Within rev-vdW-DF2 with spin-orbit coupling, a 5-layer stack of WSe2 in AbA CaC AbA CaC AcA stacking (site order: bottom to top, uppercase = anion) (remark: not checked against measurements) is found to have a valence band maximum relative to the vacuum above (at Γ) of -5.009 eV, a share of the valence band maximum on layer 1 from the bottom of 6 %, a share of the valence band maximum on layer 2 from the bottom of 27 %, a share of the valence band maximum on layer 3 from the bottom of 42 %, a share of the valence band maximum on layer 4 from the bottom of 22 % and a share of the valence band maximum on layer 5 from the bottom of 4 %.

Within rev-vdW-DF2 with spin-orbit coupling, a parallel bilayer of WS2 in AbA BcB stacking (at +1% biaxial strain, sites lettered from the bottom, anions in capitals) (remark: not checked against measurements) is found to have a valence band maximum relative to the vacuum above (at Γ) of -5.513 eV, a share of the valence band maximum on layer 1 from the bottom of 46 %, a share of the valence band maximum on layer 2 from the bottom of 54 %, a conduction band minimum relative to the vacuum above (at K) of -4.350 eV, a share of the conduction band minimum on layer 1 from the bottom of 100 % and a share of the conduction band minimum on layer 2 from the bottom of 0.00 %.

Within HSE06 on r²SCAN+rVV10 geometries, single-layer WSe$_2$ capped with one H-WSTe layer (Te-W-S, S outermost) in AbA-BaB stacking order (bottom-up stacking notation, uppercase anions, strained into a commensurate 1×1 cell) (remark: not checked against measurements) is found to have a valence band maximum relative to the vacuum above (at Γ) of -6.161 eV, a share of the valence band maximum on layer 1 from the bottom of 3 %, a share of the valence band maximum on layer 2 from the bottom of 97 %, a conduction band minimum relative to the vacuum above (at K) of -5.036 eV, a share of the conduction band minimum on layer 1 from the bottom of 100 % and a share of the conduction band minimum on layer 2 from the bottom of 0.00 %.

a parallel bilayer of CdBr2 on InSe in AbbA BcA stacking (sites lettered from the bottom, anions in capitals, strained to a common lattice) was studied in rev-vdW-DF2 with spin-orbit coupling (remark: not checked against measurements), where its valence band maximum relative to the vacuum above (at 0.25 of the way from Γ to K) equals -6.061 eV, its share of the valence band maximum on layer 1 from the bottom equals 94 %, its share of the valence band maximum on layer 2 from the bottom equals 6 %, its conduction band minimum relative to the vacuum above (at Γ) equals -4.660 eV, its share of the conduction band minimum on layer 1 from the bottom equals 73 % and its share of the conduction band minimum on layer 2 from the bottom equals 27 %.

Within LDA, a stack of MoSe2, MoSe2 and WSe2 (bottom to top) in AbA CaC BcB stacking (bottom-up stacking notation, uppercase anions, strained into a commensurate 1×1 cell) (remark: not checked against measurements) is found to have a valence band maximum relative to the vacuum above of -5.091 eV and a conduction band minimum relative to the vacuum above of -4.109 eV.

Within HSE06 on r²SCAN+rVV10 geometries, monolayer MoSe2 on a polar monolayer of α-In2Se3-type Ga2Se3 (2×2 on √3×√3 cells, rotated by 30°, the polar layer strained to fit, the polar layer's dipole away from MoSe2, which lies on its sixfold side) (remark: not checked against measurements) is found to have a valence band maximum relative to the vacuum above (at K in the supercell's folded zone) of -5.734 eV, a share of the valence band maximum on layer 1 from the bottom of 0.00 %, a share of the valence band maximum on layer 2 from the bottom of 100 %, a conduction band minimum relative to the vacuum above (at Γ in the supercell's folded zone) of -4.824 eV, a share of the conduction band minimum on layer 1 from the bottom of 96 % and a share of the conduction band minimum on layer 2 from the bottom of 4 %.

Within LDA, single-layer GaSe covered by an antiparallel ZrSe$_2$ monolayer in the AbbA BaC arrangement (bottom-up stacking notation, uppercase anions, strained into a commensurate 1×1 cell) (remark: not checked against measurements) is found to have a valence band maximum relative to the vacuum above of -5.666 eV and a conduction band minimum relative to the vacuum above of -5.440 eV.

an antiparallel two-layer stack with the lower GaS layer on AbbA sites and the upper HfS$_2$ layer on CbA sites (bottom-up stacking notation, uppercase anions, strained into a commensurate 1×1 cell) was studied in rev-vdW-DF2 (remark: not checked against measurements), where its valence band maximum relative to the vacuum above equals -6.313 eV and its conduction band minimum relative to the vacuum above equals -5.373 eV.